Formula & Symmetry & Case & Functional & Remark & Result \\
\hline
amorphous In-Ga-Zn-O (In:Ga:Zn = 3:2:1) & - & O atom (bonded to 2 In, 1 Ga and 1 Zn; 3.40 Å from the defect) at an O vacancy holding two H (charge 0; as two H on metals; the missing O was bonded to 2 In and 2 Ga; nearest metals Ga at 1.6 Å, Ga at 1.9 Å, In at 2.9 Å, In at 3.4 Å and In at 3.5 Å) & r2SCAN & such values missed their lab check; a learned potential made the glass; includes a lasting rearrangement of the glass & ¹⁷O quadrupole coupling C_Q (eQV_zz/h) 1.94 MHz; quadrupole asymmetry parameter η 0.86 \\
the reaction Ti(N(CH3)2)4* → Ti(CH3NCH2)(N(CH3)2)3* + H* on Si-terminated C54-TiSi2(111) precovered with 13.2 H per nm² & - & 1.82 nm² cell & harmonic transition-state theory on r²SCAN+rVV10//rev-vdW-DF2 & the same calculation in rev-vdW-DF2 missed its lab check on clean surfaces' barriers; the layer has a lower arrangement that the search missed; the surface itself rearranges; counts from the reactant's rearranged layer; the search may have missed a lower arrangement of the layer; may include a further rebuilding of the surface; any barrier to entering the layer is left out; may be too fast, as any rise to the separated fragments isn't counted & log10 of the reactive uptake coefficient at 300 °C, excluding site blocking by the layer -5.4 \\
monoclinic hafnium oxide & - & Nb$_{Hf}$–F$_{i}$ complex, charge 0 & r2SCAN & - & net atomic charge from Bader analysis for one Hf atom 2.9 Å from the center of the defect 2.67 e; net atomic charge from Bader analysis for one O atom 3.1 Å from the center of the defect -1.35 e; net atomic charge from Bader analysis for one O atom 3.2 Å from the center of the defect -1.22 e; net atomic charge from Bader analysis for one O atom 3.4 Å from the center of the defect -1.32 e; net atomic charge from Bader analysis for one O atom 3.6 Å from the center of the defect -1.28 e; O Bader charge averaged over 2 atoms located 3.9 Å from the center of the defect -1.33 e \\
bare (010) surface of NiSi (space group Pnma, b < a and b < c) & - & N atom (bonded to C and Ta) of intact adsorbed Ta(NtBu)(NEt2)3, coverage 0.44 per nm² & r²SCAN on r²SCAN+rVV10 geometries & the thin slab distorts; the surface is metastable, as it has a lower form & ground-state partial charge on N from Bader analysis -1.23 e \\
H-covered Si(110) with one adatom bound to each topmost Si & - & etch step (*Si)(*SiH)2Si• + CH3F(g) → (*Si)(*SiH)2SiF + CH3(g) (the dangling bond taking F from CH3F), 1.25 nm² cell & RPBE//r²SCAN+rVV10 & not checked against measurements & adsorption energy of the pre-reaction complex (negative if exothermic) 0.10 eV; E$_{rxn}$ (non-interacting products minus non-interacting reactants) -0.73 eV; reaction energy from separated reactants to adsorbed products -0.70 eV; desorption energy of the gas-phase product -0.04 eV \\
the aqueous cleavage of the Sc-N bond of Sc(OH)F(H2O)-NHSc(OH)2(H2O) (a cluster model of ScN) by HF with H3O⁺ & - & 3 further explicit waters, etchant at 1 mol/L, its parts already together, a path on which the metal first binds the new group & r²SCAN-D4/SMD//B3LYP-D4 & this method missed its lab check; the change with temperature is unreliable; the metal has fewer neighbors than in many solids, so may react far more easily than its film; the metal may hold too few waters; ωB97M-V's barriers on metals are below measured ones; forms with a further bridge, which can be much lower, were left out & log10 of the pseudo-first-order Eyring rate constant per bond in s⁻¹ at 80 °C and 1 mol/L preassociated etchant 6.3 \\
β-Si$_3$N$_4$(0001) surface terminated with 6.0 NH$_2$ and 6.0 NH per nm² & - & band of the rock of CH3 bonded to N (mixed with the antisymmetric deformation of CH3 bonded to N; the highest in wavenumber of 3 such; one mode per cell) at the reacting site after the step N-H* + Mo(NtBu)2(NMe2)2 → N-Mo(NtBu)2(NMe2)* + HNMe2, 1.5 nm² cell & PBEsol & such values missed their lab check in r2SCAN+rVV10; the product may have lower forms & harmonic vibrational wavenumber ν̃ 1224 cm⁻¹ \\
clean Cu(100) surface & - & C atom (in C5H5; bonded to H and 2 C, and to Cu of the surface; one of 4 alike) of reacted MgCp2 (split into C5H5Mg (on Cu) and C5H5 (on Cu)), coverage 0.99 per nm² & r²SCAN on r²SCAN+rVV10 geometries & other products may be lower & ground-state partial charge on C from Bader analysis -0.18 e; Bader atomic charge q(C) in the core-hole final state, hole charge counted -1.26 e; core-hole-induced increase in the adsorbate's Bader electron count (overestimates CT) 0.68 \\
polar Pca2₁ ZrO$_2$ with cation-site fractions of 3.12% Ge and 3.12% Ce & - & stress-free, one quasi-random Zr30GeCeO64 cell, uniform polarization reversal through the tetragonal structure & LDA & not checked against measurements & energy difference between the reversed and initial states at fixed dopant positions -4.4 meV per formula unit; P$_s$ along c (ΔP/2) 50.5 μC/cm² \\
B4C & Cm & interstitial K & r2SCAN & - & shortest K–C separation, defect charge +1 2.22 Å; shortest K–C separation, defect charge 0 2.21 Å \\
Ti2N & P42/mnm & interstitial I, under 1 bar of I2, if no compound forms & r²SCAN+rVV10 on rescaled r²SCAN geometries & not checked against measurements; the lowest interstitial has a host atom off its site, which may take a high barrier to reach; in the undisturbed crystal it would dissolve less, bind to vacancies more strongly and perhaps move faster; the small cell strains the interstitial, raising its energy & log10 of the equilibrium concentration of dissolved I in atoms per host atom at 100 °C -94.2; log10 of the equilibrium concentration of dissolved I in atoms per host atom at 400 °C -54.3; log10 of the equilibrium concentration of dissolved I in atoms per host atom at 800 °C -35.8 \\
bare Mo(110) & - & C atom (bonded to H, 2 C and Pt, and to Mo of the surface) of intact adsorbed Pt(MeCp)Me3, coverage 0.89 per nm² & r²SCAN on r²SCAN+rVV10 geometries & partly dissociated, with a bond stretched by over 18% & ground-state partial charge on C from Bader analysis -0.27 e; Bader atomic charge q(C) in the core-hole final state, hole charge counted -1.10 e; core-hole-induced increase in the adsorbate's Bader electron count (overestimates CT) 0.84 \\
non-crystalline Ga-Zn oxide of metal composition Ga:Zn = 1:2 & - & O atom (bonded to 1 Ga and 3 Zn; 3.63 Å from the defect) at interstitial H (charge -1; as a hydroxyl; nearest metals Ga at 2.4 Å, Zn at 2.5 Å, Zn at 2.5 Å, Zn at 2.7 Å and Zn at 2.7 Å) & r2SCAN & not checked against measurements; a learned potential made the glass; metals trap two of the electrons, and in HSE06 such forms are almost never as stable as charge +1; includes a lasting rearrangement of the glass; without the cell's charged background, about 0.2 eV higher per unit of positive charge; with the core hole its sign may differ & initial-state O 1s binding energy relative to the average for oxygen in the defect-free film -0.39 eV; initial-state O 1s core-level binding energy shift relative to the same atom in the defect-free structure -0.38 eV \\
α-cristobalite SiO2(101) with 4.9 single silanols per nm² & - & C atom (in a molecule with no bond to the surface; bonded to 3 H and N; one of 8 alike) of intact adsorbed Zr(NMe2)4, coverage 0.61 per nm² & PBEsol ΔSCF on r²SCAN+rVV10 geometries & its lab check passed, but had no case like this; at best metastable, as a reacted form is lower & C 1s core-level binding energy (CLBE, from the surface's pre-adsorption vacuum level, aligned to one measured peak) 291.21 eV \\
hydroxylated m-ZrO$_2$($\bar{1}$11) at a bridging OH coverage of 4.5 nm⁻² & - & surface O atom (bonded to H and Zr, and to Al of the adsorbate; 0.2 Å above the adsorbate-free surface's top heavy atom) beside intact adsorbed AlMe2Cl, coverage 0.75 per nm² & r²SCAN ΔSCF on r²SCAN+rVV10 geometries & its lab check passed, but had no case like this; partly dissociated, with a bond stretched by over 18%; a bond of the surface opens & O 1s core-level binding energy (CLBE, from the surface's pre-adsorption vacuum level, aligned to one measured peak) 536.44 eV; oxygen 1s core-electron binding energy shift (ΔCEBE) from the same level in the substrate 1.78 eV; O 1s initial-state shift vs. the substrate line 0.48 eV; ΔBE_final(O 1s) vs. substrate peak 1.30 eV \\
yttrium and tungsten co-doped ZrO$_2$, antipolar orthorhombic phase (Pbca), at 6.25% and 3.12% of cation sites, respectively & - & stress-free, one quasi-random Zr29Y2WO64 cell & HSE06 on r²SCAN+rVV10 geometries & not checked against measurements & total energy difference with respect to the polar Pca2_1 polymorph -7.4 meV per formula unit \\
O vacancy with added F near the amorphous ZrO$_2$/amorphous Al$_2$O$_3$ interface & - & 0.1 Å into the amorphous Al2O3 from interface 1 & TASK & one site in one model; shallow levels aren't counted; the defect moves or rebonds away from this site; includes a wider rearrangement of the stack & stable charge state at the VBM of amorphous ZrO$_2$ 2 e; stable charge state at the CBM of amorphous ZrO$_2$ -1 e \\
rhombohedral lanthanum aluminate & R$\bar{3}$c & H$_{i}$–H$_{i}$ complex, charge 0, Ci symmetry, local vibrational mode: the 3rd highest of 5, mainly a rattling of the whole H2 molecule & r2SCAN & - & kinetic energy distribution (KED) fraction for one of the two H atoms in the defect 0.50; modal KE fraction on the other defect H 0.49; tilt of the oscillation direction away from the c-axis for one of the two H atoms of the defect complex 60 ° \\
β-Ga2O3 & C2/m & Au on Ga's site, charge -1, spin 1/2, on the Ga site with 6 O at a mean 2.00 Å, about C1 symmetry, nucleus: O with 3 Ga at 1.85 to 2.05 Å and 1 Au at 2.25 Å, 2.25 Å from the atom with the most spin & HSE06 & - & p-orbital spin population in the atom's PAW sphere 0.076 electrons \\
Br-covered Ge(111) with one adatom bound to each topmost Ge & - & etch step (*Ge)3GeBr + H(g) → (*Ge)2GeHBr + *Ge• (H• breaking the Ge-Ge back bond), 1.25 nm² cell & r²SCAN+rVV10 & this method missed its lab check on barriers; a lower path may exist; for an etchant aimed at that atom, though a free one may go elsewhere; semilocal DFT tends to lower or remove radicals' barriers; the saddle may be that of another motion & ΔE‡ relative to the adsorbed reactants 0.24 eV; transition state energy E$_{TS}$ referenced to the free reactants 0.16 eV; E$_a$,rev 0.80 eV; overall reaction barrier, taken as the greatest climb from any state to one after it 0.24 eV \\
V_Ga near the SiO$_2$/GaN interface on the polar faces of GaN & - & 6.0 Å into the GaN from interface 1, the Ga face, (0001), of GaN against SiO2, at a site bonded to 4 N & HSE06 & one site in one model; this method missed its lab check & A$_{iso}$(14N) of the atom with the highest spin population, q = -2 39.7 MHz \\
clean (100)-oriented TiN surface & - & surface Ti atom (bonded to 5 N, and to C of the adsorbate; 0.1 Å below the adsorbate-free surface's top heavy atom; one of 4 alike) beside intact adsorbed CoCp(CO)2, coverage 0.86 per nm² & r²SCAN ΔSCF on r²SCAN+rVV10 geometries & its lab check passed, but had no case like this; partly dissociated, with a bond stretched by over 18% & titanium 2p3/2 core-electron binding energy shift (ΔCEBE) from the same level in the substrate 0.18 eV; Ti 2p3/2 initial-state shift vs. the substrate line 0.27 eV; ΔBE_final(Ti 2p3/2) vs. substrate peak -0.09 eV \\
β-ZrF$_4$(100) with one ZrF$_4$ adunit & - & ligand transfer F* + SnCl4 → Cl* + SnFCl3, which hands Cl to the added Zr atom (originally bonded to 6 F), 1.54 nm² cell & r²SCAN+rVV10 & this method missed its lab check on barriers; a higher saddle may lie on the way; the saddle may be that of another motion & intrinsic barrier from the adsorbed state 0.35 eV; apparent activation barrier relative to the separated reactants -0.59 eV; activation energy of the reverse reaction, measured from the adsorbed products 0.05 eV; max_(i<j) (E$_j$ − E$_i$) along the reaction path, including desorption 1.54 eV \\
free-standing wurtzite (P6_3mc) GaN(11$\bar{2}$0) slab with 10 cation layers & - & with 3 H2O taken up on each face per 29 Å² cell & r²SCAN+rVV10 & not checked against measurements; sensitive to the arrangement of H; the k-mesh can miss a band edge & E$_{vac}$ − E$_{VBM}$ averaged over both surfaces 5.75 eV; electron affinity averaged over both surfaces 3.12 eV \\
additional Ag atom in phosphosilicate glass (PSG) containing one P atom for every eight Si atoms & - & charge 0, mean over cells' lowest sites & PBEsol on r²SCAN geometries & not checked against measurements; the glass is a bond-switching model & heat of solution relative to bulk Ag 2.95 eV; solution energy relative to a free silver atom -0.14 eV \\
amorphous In-Ga-Zn-O (In:Ga:Zn = 2:1:2) & - & O atom (bonded to 2 In and 1 Zn; 3.86 Å from the defect) at an O vacancy (charge +2; the missing O was bonded to 2 In and 1 Ga; nearest metals Ga at 2.0 Å, In at 2.2 Å, In at 2.5 Å, Ga at 3.3 Å and Zn at 3.6 Å) & HSE06 on r²SCAN geometries & such values missed their lab check; a learned potential made the glass; includes a lasting rearrangement of the glass & ¹⁷O quadrupole coupling C_Q (eQV_zz/h) 2.01 MHz \\
shorted Hf$_{0.5}$Zr$_{0.5}$O$_2$-based FeCAP (Pca21 phase, (111) orientation) with Rh(111) electrodes & - & 6 cation planes thick, ordered alloy, fcc Rh strained to fit the film, abrupt single-domain model, polarization counted from cubic fluorite, with 1 O removed for each outermost cation at its top interface, polarized toward the top interface, at the interface that the polarization points away from & r²SCAN+rVV10 & not checked against measurements & interplanar distance from the film's interfacial cation layer to the nearest electrode plane 2.84 Å; out-of-plane buckling of the electrode's atomic layer adjacent to the film 0.13 Å; QTAIM charge per unit area on the closer half of the electrode 0.78 e/nm²; mean Bader charge on the outermost oxygen atoms of the film -1.23 e; greatest out-of-plane protrusion of the film's O atoms past its interfacial cation layer 0.94 Å \\
alpha-alumina & R$\bar{3}$c & Ir$_{i}$ defect, charge +2, spin 1/2, about Ci symmetry, nucleus: Al with 6 O at 1.82 to 2.08 Å, 2.87 Å from the atom with the most spin, mean of 2 alike & PBEsol on HSE06 geometries & the isotropic part lacks core polarization & isotropic hyperfine parameter a for ²⁷Al -2.84 MHz; ²⁷Al anisotropic hyperfine constant b (A∥ = a + 2b) 0.59 MHz \\
F-terminated m-ZrO$_2$($\bar{1}$11) (18.0 F nm⁻²) & - & reaction Zr* + F* + iPrOH(g) → Zr(OiPr)* + HF(g) at a top Zr atom (originally bonded to 6 F; already out on the surface, 6.4 Å from its lattice site), in a rebuilt form of the surface, 1.33 nm² cell & rev-vdW-DF2//r²SCAN+rVV10 & not checked against measurements; includes a rearrangement of the surface; the surface has many rebuilt forms, and lower ones may exist; the surface is metastable, as it has a lower form & reaction energy of ligand uptake 0.41 eV \\
amorphous Ga-Zn oxide (Ga:Zn = 5:1) & - & O atom (bonded to 2 Ga and 2 Zn; 3.67 Å from the defect) at interstitial H (charge -1; as a hydroxyl; nearest metals Ga at 2.4 Å, Ga at 2.6 Å, Zn at 2.6 Å, Ga at 2.7 Å and Zn at 2.9 Å) & HSE06 on r²SCAN geometries & such values missed their lab check; a learned potential made the glass; metals trap two of the electrons; includes a lasting rearrangement of the glass & ¹⁷O quadrupole coupling C_Q (eQV_zz/h) -3.25 MHz \\
scandium trialuminide & Pm$\bar{3}$m & Ru randomly substituted for Al, 12.0 per 100 lattice sites, or 16% of the Al sites & PBEsol & - & typical Ru–Ru nearest-neighbor distance 2.99 Å; typical separation of Ru from its nearest Sc neighbour 2.78 Å; typical separation of Ru from its nearest Al neighbour 2.69 Å; typical Sc–Sc nearest-neighbor distance 3.98 Å; typical separation of Sc from its nearest Al neighbour 2.80 Å; typical Al–Al nearest-neighbor distance 2.74 Å \\
HO$_2$⁻ cleavage of the Si–N bond in Si(NHSiH$_3$)$_3$–NH$_2$ (Si3N4 cluster model) in aqueous solution, without O–O bond scission & - & 3 further explicit waters, etchant at 1 mol/L, associative path & LC-ωPBE-D3(BJ)/SMD//B3LYP-D4 & this method missed its lab check; the change with temperature is unreliable; ωB97M-V's Si-N barriers are far below those from measured etch rates & log10 of the reaction rate per bond in 1/s from the Eyring equation at 80 °C with 1 M etchant 4.4 \\